When Ga₂ZnSiP₄ in I4̄2m is calculated with DFT (PBEsol), the atomic volume is 19.4 Å³/atom.

We ran r2SCAN meta-GGA on NaAlSi in P63/mmc and found that its direction-averaged lattice contribution to the thermal conductivity at 300 K is 4.951 W/(m K), its basal-plane (⊥ c) lattice thermal conductivity at T = 300 K is 6.742 W/(m K) and its isotropic average of the lattice thermal conductivity tensor at 300 K in the absence of isotopic disorder is 4.995 W/(m K).

We ran PBE0 on Sr2ZrTiO6 in C2/m (-1.6% biaxial strain in the (001) plane) and found that its computed minimum direct band gap is 5.031 eV.

We ran r2SCAN+rVV10 on HfZrSe3Te in P3m1 and found that its lowest zone-center optical phonon frequency (negative if imaginary) is 22.70 cm-1.

When TaTi3Au2 in Amm2 is calculated with r2SCAN+D3(BJ)-ATM+SOC, the formation energy from the elements is -0.29 eV atom⁻¹.

We ran DFT (PBEsol) on BaSrTe2 in R3m and found that its conduction-band effective mass is 0.46 m0.

When Bi₂Sr₃Se₆ in R3̄m (-1.5% uniaxial strain along [1-100]) is calculated with rVV10, the atomic volume is 30.5 Å³/atom.

We ran r2SCAN+SOC on Fe2P-type Pd₂Ge (+3% biaxial strain in the (0001) plane) and found that its atomic volume is 15.1 Å³/atom.

When Al₂GaBN₄ in Pm is calculated with r2SCAN meta-GGA (remark: without LO-TO splitting), the highest optical phonon frequency at Γ is 903 cm-1.

When RuIr7 in Fm-3m is calculated with BLYP, the atomic volume is 15.2 Å³/atom.

When Cu₂CaAs₂ in P3̄m1 (on the lattice of CaMn2As2) is calculated with DFT (PBEsol), the computed E_gap is 0.00 eV.

We ran r2SCAN+D3(BJ) on PtSnZrS₆ in P3m1 (+2.25% shear strain between [1-100] and [0001]) and found that its mean distance to the closest neighbouring atom is 2.503 Å, its minimum first-shell coordination distance d_min of Pt is 2.403 Å and its maximum distance from Pt to its first-shell neighbors is 2.405 Å.

When AgGaSiSe4 in I-4 is calculated with WC, the computed minimum direct band gap is 1.600 eV.

We ran DFT-LDA on ordered Ta₀.₅Nb₀.₅ in Fd3̄m and found that its formation energy from the elements is 0.00 eV atom⁻¹.

We ran DFT (PBEsol) on GaLiS₂ in P4̄m2 and found that its conduction-band effective mass is 0.24 m0.

We ran HSE06 hybrid DFT on InTi₃O in Cmmm and found that its DOS within ~0.2 eV of EF is 0.442 states/eV per atom.